{"formula": "Sn₆Mn₆Tb (101̄0)", "sg": "#191", "case": "terminated by TbMn₂Sn₂ over 2 Sn", "xc": "r2SCAN", "workfunction [eV]": 3.74}
{"formula": "YFe6Ga6", "sg": "Immm", "case": "(011) surface, ending in half a plane of Fe over 2 Ga", "xc": "r2SCAN", "workfunction [eV]": 4.23}
{"formula": "ScNi4Sn", "sg": "F-43m", "case": "(111) surface, ending in half a plane of Sn over Ni", "xc": "r2SCAN", "workfunction [eV]": 4.11}
{"formula": "Pd₂₁Mn₁₁ (0 0 1)", "sg": "#123", "case": "terminated by 4 Pd over 4 Pd and Mn₆Pd₂", "xc": "r2SCAN", "workfunction [eV]": 4.79}
{"formula": "PdY₂Si₃ (0 0 1)", "sg": "#69", "case": "terminated by 2 Y over PdSi", "xc": "r2SCAN", "workfunction [eV]": 2.81}
{"formula": "AlZn₂LaGe (1 0 0)", "sg": "#129", "case": "terminated by AlZn2LaGe over AlZn2LaGe", "xc": "r2SCAN", "workfunction [eV]": 3.95}
{"formula": "CoHfGe (1 0 1)", "sg": "#62", "case": "terminated by Ge over 2 Hf", "xc": "r2SCAN", "workfunction [eV]": 3.74}
{"formula": "BaNi2Ge2", "sg": "Pnma", "case": "(010) surface, ending in half a plane of Ba over Ge", "xc": "r2SCAN", "workfunction [eV]": 1.34}
{"formula": "CaPdIn2", "sg": "Cmcm", "case": "(010) surface, ending in Ca over 2 In", "xc": "r2SCAN", "workfunction [eV]": 3.04}
{"formula": "IrF4", "sg": "Fdd2", "case": "(001) surface, ending in 2 F over IrF2", "xc": "r2SCAN", "workfunction [eV]": 8.58}
{"formula": "Al₂Pt₅Y (1 0 3)", "sg": "#139", "case": "terminated by Pt over Y", "xc": "r2SCAN", "workfunction [eV]": 3.57}
{"formula": "GaAgTe₂ (1 0 1)", "sg": "#115", "case": "terminated by AgGa over Te", "xc": "r2SCAN+rVV10", "workfunction [eV]": 4.54}
{"formula": "ScNb2O6", "sg": "P21/c", "case": "(100) surface, ending in O over Nb", "xc": "r2SCAN", "workfunction [eV]": 3.75}
{"formula": "A15 V3Au", "sg": "Pm-3n", "case": "(100) surface, ending in half a plane of V over V2Au", "xc": "r2SCAN", "workfunction [eV]": 4.13}
{"formula": "Al₄CoLa (1 0 0)", "sg": "#51", "case": "terminated by Al over LaCoAl", "xc": "r2SCAN", "workfunction [eV]": 3.96}
{"formula": "AlNb₃C (0 0 1)", "sg": "#63", "case": "terminated by Nb over C", "xc": "r2SCAN", "workfunction [eV]": 3.90}